Y-Co-Ga compound YCo₂Ga₂ (space group No. 67) / r2SCAN+SOC / DOS near E_F (about ±0.4 eV) 0.668 states/eV per atom
Zr2CrTi3 (space group P63/mmc) / DFT-PBEsol / crystallographic density D_x 5.998 g/cm^3 / average nearest-neighbor distance 2.569 angstrom / lattice constant a 5.698 angstrom / cell length c 7.445 angstrom / Ti–neighbour distance averaged over the 12 closest atoms 2.896 angstrom
Zr2TiSiO8 (space group Cmm2), Hf substituting for Zr (site 1 of 2), 1 in 8 / hybrid DFT (HSE06) / lattice constant a 6.487 angstrom / lattice parameter b 6.544 angstrom / cell length c 6.094 angstrom / ⟨d_NN⟩ (dopant site, 6-fold coordination) 2.069 angstrom / relative variation of the volume per atom -0.088 %
BaSrTe₂ (barium strontium telluride) (space group No. 160), (112̄0) facet, 7.0 Å film / DFT (r2SCAN) / calculated energy gap 2.10 eV
Hf₃Zr₂CN₄ (space group No. 107), (110) facet, 6.8 Å film / DFT-PBEsol / γ_surf 1.65 J/m^2
ZrTiSe₃Te (space group No. 156), Nb on the Ti site (Nb_{Ti}), 1 in 4 / rVV10 / substitution energy 1.02 eV
Mn2Fe4CoNiPd4 (space group Pmm2) / PET-OMat-S (machine-learned potential) / Hill-averaged shear modulus G_H 50.30 GPa / isotropic Young's modulus in the Voigt–Reuss–Hill (VRH) scheme 131.5 GPa / frequency of the highest optical mode at Γ in the computed cell 245.8 cm-1 / energy of mixing ΔE_mix (reference states: Mn₂Fe₄CoNi₅ and Mn₂Fe₄CoPd₅, both in space group Pmm2) 14.47 meV atom⁻¹ / VRH Poisson's ratio 0.307 / polycrystalline P-wave velocity 4.468 km s⁻¹
RuNbO₄ (ruthenium niobium oxide) (space group No. 109), (110) facet, 4.8 Å film / hybrid DFT (HSE06) / ionization potential (IP) 7.74 eV
Sc₂CoSi₂ (scandium cobalt silicide) (space group No. 12), neutral vacant Sc site (Va_{Sc}) (6-fold site), 30-atom cell, from the pure elements / DFT-PBEsol / formation energy E_f 3.40 eV
UReB₄ (uranium rhenium boride) (space group No. 65) / DFT (r2SCAN) / DOS near E_F (about ±0.4 eV) 0.632 states/eV per atom
CoSb2O6 (space group P-31m), (10-11) surface, 9.4 Å film / DFT (r2SCAN) (remark: not the ground state) / total magnetic moment per atom 0.33 μB/atom
Ti6Al2N (space group P-3m1), neutral Al-on-Ti antisite, 27-atom cell, from the pure elements / DFT-PBEsol / formation energy E_f 0.29 eV
V-Cr compound VCr, slab model of the (010) surface, about 10 Å thick ({110} on the underlying cubic axes) / DFT (r2SCAN) / E_vac − E_F 4.99 eV
InGaTe2 (space group P3m1), sheet, 1 layer / HSE06+D3 / cleavage energy E_cl 0.17 J/m^2
Sr-Au-Sn compound SrAu₃Sn₂ (space group No. 12), (001) facet, 13.2 Å film / HISS / E_vac − E_F 3.59 eV
γ-tungsten(VI) oxide, Se on the W site (Se_{W}) (site 2 of 2), 1 in 8 / hybrid DFT (HSE06) (remark: doubtful: the cell isn't fully relaxed) / calculated width of the largest electronic gap close to E_F 2.536 eV / calculated occupied-unoccupied gap 2.536 eV [experiment: undoped WO3 (P21/c): band gap = 2.8 eV (approximate)]